Simulation summary

formula  system  theory  remark  result
a-HfO2 with a surface OH coverage of 6.7 per nm²  reaction O-H* + Hf(MeCp)2Me2 → O-Hf(MeCp)2Me* + CH4 (Hf(MeCp)2Me2 = dimethylbis(methylcyclopentadienyl)hafnium) at a full inhibitor layer of (dimethylamino)trimethylsilane (bound by SiMe3(NMe2) + H* → SiC3H9* + C2H7N; 2.5 per nm²), less one molecule per cell,, cell footprint 1.19 nm², gas pressure set to 10 Pa  transition-state theory on ωB97M-V//r²SCAN+rVV10  not checked against measurements; one patch of a glass that a learned potential made; other bonds change too; with estimated vibrations  log10 of the net rate per site in s⁻¹ at 150 °C, for this reaction in the absence of competing ones -6.1; log10 of the net rate per site in s⁻¹ at 250 °C, for this reaction in the absence of competing ones -5.4; log10 of the net rate per site in s⁻¹ at 350 °C, for this reaction in the absence of competing ones -5.0
amorphous Al2O3 with 7.2 OH per nm²  reaction O-H* + MoO2Br2 → O-MoO2Br* + HBr at a full inhibitor layer of acetic acid (bound by AcOH + OH* → C2H3O2* + H2O; 5.4 per nm²), 1.11 nm² cell, gas at 10 Pa  transition-state theory on ωB97M-V//r²SCAN+rVV10  not checked against measurements; one patch of a glass that a learned potential made; the reference layer relaxed to a lower form; the slab has a lower form; with estimated vibrations  log10 of the net rate per site in s⁻¹ at 250 °C, for this reaction in the absence of competing ones -9.2; log10 of the net rate per site in s⁻¹ at 400 °C, for this reaction in the absence of competing ones -7.3; log10 of the net rate per site in s⁻¹ at 550 °C, for this reaction in the absence of competing ones -6.1
amorphous Si3N4 with 4.3 NH2 and 4.3 NH per nm²  reaction N-H* + Si2Cl6 → N-SiCl3* + SiHCl3, 1.16 nm² cell, gas at 10 Pa  transition-state theory on HSE06-D3(BJ)//r²SCAN+rVV10  r2SCAN+rVV10 missed its lab check on sticking probabilities; a higher saddle may lie on the way; includes a surface proton's move; its edge-sharing tetrahedra may be unusually reactive; one patch of a glass that a learned potential made; the slab has a lower form; with estimated vibrations  log10 of the net rate per site in s⁻¹ at 150 °C, for this reaction in the absence of competing ones 2.8; log10 of the net rate per site in s⁻¹ at 250 °C, for this reaction in the absence of competing ones 3.5; log10 of the net rate per site in s⁻¹ at 350 °C, for this reaction in the absence of competing ones 2.7; log10 of the net rate per site in s⁻¹ at 450 °C, for this reaction in the absence of competing ones 2.1
pristine W(110)  reaction AlMe2(OiPr) → AlMe(OiPr)* + Me* (AlMe2(OiPr) = isopropoxodimethylaluminium), cell footprint 1.13 nm², gas pressure set to 10 Pa  transition-state theory on rev-vdW-DF2//r²SCAN+rVV10  this method missed its lab check on sticking probabilities; an unconfirmed saddle; the product can fall back, so it assumes a further step that takes 1 s; with estimated vibrations  log10 of the net rate per site in s⁻¹ at 150 °C, for this reaction in the absence of competing ones 4.3; log10 of the net rate per site in s⁻¹ at 250 °C, for this reaction in the absence of competing ones 3.9; log10 of the net rate per site in s⁻¹ at 350 °C, for this reaction in the absence of competing ones 3.4; log10 of the net rate per site in s⁻¹ at 450 °C, for this reaction in the absence of competing ones 3.0
a-TiO2 with a surface OH coverage of 4.1 per nm²  reaction O-H* + HfCp2Cl2 → O-Hf(C5H5)2Cl* + HCl (HfCp2Cl2 = dichlorobis(cyclopentadienyl)hafnium), cell footprint 1.46 nm², gas pressure set to 10 Pa  transition-state theory on optB88-vdW//r²SCAN+rVV10  r2SCAN+rVV10 missed its lab check on sticking probabilities; a lower path may exist; one patch of a glass that a learned potential made; the saddle covers only part of the step  log10 of the net rate per site in s⁻¹ at 150 °C, for this reaction in the absence of competing ones 3.9; log10 of the net rate per site in s⁻¹ at 250 °C, for this reaction in the absence of competing ones 3.9; log10 of the net rate per site in s⁻¹ at 350 °C, for this reaction in the absence of competing ones 3.1; log10 of the net rate per site in s⁻¹ at 450 °C, for this reaction in the absence of competing ones 2.4
amorphous SiO2 with 4.1 OH per nm²  reaction [C6H4N3]* + Ru(EtCp)2 → EtCp* + [C6H4N3]Ru(EtCp) (Ru(EtCp)2 = bis(ethylcyclopentadienyl)ruthenium) at a full inhibitor layer of benzotriazole (bound by benzotriazole + OH* → C6H4N3* + H2O; 2.1 per nm²), 1.45 nm² cell, gas at 10 Pa  transition-state theory on rev-vdW-DF2//r²SCAN+rVV10  not checked against measurements; a higher saddle may lie on the way; from a constrained structure, not a true saddle; one patch of a glass that a learned potential made; the slab has a lower form; with estimated vibrations  log10 of the net rate per site in s⁻¹ at 150 °C, for this reaction in the absence of competing ones -45.3; log10 of the net rate per site in s⁻¹ at 250 °C, for this reaction in the absence of competing ones -37.3; log10 of the net rate per site in s⁻¹ at 350 °C, for this reaction in the absence of competing ones -31.8
pristine Ru(0001)  reaction Ti(NMe2)4 → C8H23N4Ti* + H* (by C-H scission; Ti(NMe2)4 = tetrakis(dimethylamido)titanium) at a full inhibitor layer of acetic acid (bound by AcOH → C2H3O2* + ½ H2; 7.6 per nm²), cell footprint 1.57 nm², gas pressure set to 10 Pa  transition-state theory on optB88-vdW//r²SCAN+rVV10  not checked against measurements; from a constrained structure, not a true saddle; the final products' energy is unknown; the inhibitors move aside, over an unknown barrier; with estimated vibrations  log10 of the net rate per site in s⁻¹ at 150 °C, for this reaction in the absence of competing ones -48.6; log10 of the net rate per site in s⁻¹ at 250 °C, for this reaction in the absence of competing ones -40.6; log10 of the net rate per site in s⁻¹ at 350 °C, for this reaction in the absence of competing ones -35.2
clean TiN(100)  reaction Ru(EtCp)(dmpd) → Ru(EtCp)* + dmpd* (Ru(EtCp)(dmpd) = (2,4-dimethylpentadienyl)(ethylcyclopentadienyl)ruthenium) at a full inhibitor layer of acetylacetone (enol) (bound by Hacac → C5H7O2* + ½ H2; 3.4 per nm²), less one molecule per cell,, cell footprint 1.78 nm², gas pressure set to 10 Pa  transition-state theory on r²SCAN+rVV10  not checked against measurements; from a constrained structure, not a true saddle; its electronic state is in doubt; the final products' energy is unknown; with estimated vibrations  log10 of the net rate per site in s⁻¹ at 150 °C, for this reaction in the absence of competing ones -54.1; log10 of the net rate per site in s⁻¹ at 250 °C, for this reaction in the absence of competing ones -44.0; log10 of the net rate per site in s⁻¹ at 350 °C, for this reaction in the absence of competing ones -37.2
2×1-reconstructed Si(100) with both atoms of each dimer terminated by one H apiece  reaction Si-H* + Si3H8 → Si-SiH3* + SiH3(SiH3), cell footprint 1.18 nm², gas pressure set to 10 Pa  transition-state theory on ωB97M-V//r²SCAN+rVV10  r2SCAN+rVV10 missed its lab check on sticking probabilities  log10 of the net rate per site in s⁻¹ at 150 °C, for this reaction in the absence of competing ones -24.8; log10 of the net rate per site in s⁻¹ at 250 °C, for this reaction in the absence of competing ones -20.1; log10 of the net rate per site in s⁻¹ at 350 °C, for this reaction in the absence of competing ones -16.9; log10 of the net rate per site in s⁻¹ at 450 °C, for this reaction in the absence of competing ones -14.5
pristine Cu(111)  reaction [CH3S]* + HfCp(NMe2)3 → NMe2* + [CH3S]Hf(C5H5)(NMe2)2 (HfCp(NMe2)3 = (cyclopentadienyl)tris(dimethylamido)hafnium) at a full inhibitor layer of methanethiol (bound by MeSH → CH3S* + ½ H2; 6.1 per nm²), less one molecule per cell,, cell footprint 1.48 nm², gas pressure set to 10 Pa  transition-state theory on optB88-vdW//r²SCAN+rVV10  not checked against measurements; with estimated vibrations  log10 of the net rate per site in s⁻¹ at 150 °C, for this reaction in the absence of competing ones -11.4; log10 of the net rate per site in s⁻¹ at 250 °C, for this reaction in the absence of competing ones -9.0; log10 of the net rate per site in s⁻¹ at 350 °C, for this reaction in the absence of competing ones -7.7
pristine Pt(111)  reaction Ru(tmm)(CO)3 → Ru(tmm)(CO)2* + CO* (Ru(tmm)(CO)3 = tricarbonyl(trimethylenemethane)ruthenium) at a full inhibitor layer of bis(dimethylamino)dimethylsilane (bound by SiMe2(NMe2)2 → SiC6H17N2* + ½ H2; 1.2 per nm²), less one molecule per cell,, cell footprint 1.67 nm², gas pressure set to 10 Pa  transition-state theory on optB88-vdW//r²SCAN+rVV10  not checked against measurements; the product can fall back, so it assumes a further step that takes 1 s; with estimated vibrations  log10 of the net rate per site in s⁻¹ at 150 °C, for this reaction in the absence of competing ones 2.5; log10 of the net rate per site in s⁻¹ at 250 °C, for this reaction in the absence of competing ones 2.3; log10 of the net rate per site in s⁻¹ at 350 °C, for this reaction in the absence of competing ones 2.2
amorphous Ta2O5 with 4.7 OH per nm²  reaction O-H* + Mo(NMe2)4 → O-Mo(NMe2)3* + HNMe2 (with further changes of bonds; Mo(NMe2)4 = tetrakis(dimethylamido)molybdenum), 1.27 nm² cell, gas at 10 Pa  transition-state theory on optB88-vdW//r²SCAN+rVV10  r2SCAN+rVV10 missed its lab check on sticking probabilities; a spin crossing wasn't calculated; its electronic state is in doubt; one patch of a glass that a learned potential made; other bonds change too; the path was followed in a higher electronic state; the slab has a lower form; with estimated vibrations  log10 of the net rate per site in s⁻¹ at 150 °C, for this reaction in the absence of competing ones 4.2; log10 of the net rate per site in s⁻¹ at 250 °C, for this reaction in the absence of competing ones 4.1; log10 of the net rate per site in s⁻¹ at 350 °C, for this reaction in the absence of competing ones 3.7; log10 of the net rate per site in s⁻¹ at 450 °C, for this reaction in the absence of competing ones 3.1
hydroxylated monoclinic ZrO2(-111), with 4.5 bridging OH per nm²  reaction O-H* + Ru(tmm)(CO)3 → O-Ru(CO)3(tmm·H)* (Ru(tmm)(CO)3 = tricarbonyl(trimethylenemethane)ruthenium) at a full inhibitor layer of butylphosphonic acid (bound by BuPO3H2 + OH* → PC4H10O3* + H2O; 4.5 per nm²), 1.33 nm² cell, gas at 10 Pa  transition-state theory on r²SCAN+rVV10  not checked against measurements; a structure isn't fully relaxed; from a constrained structure, not a true saddle; other bonds change too; the final products' energy is unknown; the reference layer relaxed to a lower form; with estimated vibrations  log10 of the net rate per site in s⁻¹ at 150 °C, for this reaction in the absence of competing ones -79.7; log10 of the net rate per site in s⁻¹ at 250 °C, for this reaction in the absence of competing ones -64.6; log10 of the net rate per site in s⁻¹ at 350 °C, for this reaction in the absence of competing ones -54.3
pristine Mo(110)  reaction Mo(NMe2)4 → Mo(NMe2)3* + NMe2* (Mo(NMe2)4 = tetrakis(dimethylamido)molybdenum) at a full inhibitor layer of acetylacetone (enol) (bound by Hacac → C5H7O2* + ½ H2; 3.3 per nm²), cell footprint 1.54 nm², gas pressure set to 10 Pa  transition-state theory on optB88-vdW//r²SCAN+rVV10  not checked against measurements; from a constrained structure, not a true saddle; the final products' energy is unknown; the inhibitors move aside, over an unknown barrier; with estimated vibrations  log10 of the net rate per site in s⁻¹ at 150 °C, for this reaction in the absence of competing ones -55.8; log10 of the net rate per site in s⁻¹ at 250 °C, for this reaction in the absence of competing ones -46.2; log10 of the net rate per site in s⁻¹ at 350 °C, for this reaction in the absence of competing ones -39.6